Cd2HgS3 in I-4m2 | LAK | volume 27.0 Å³/atom
NaLi2H3 in #164, uniaxial strain ∥ [11-20]: +1% | HSE | calculated smallest direct gap 4.858 eV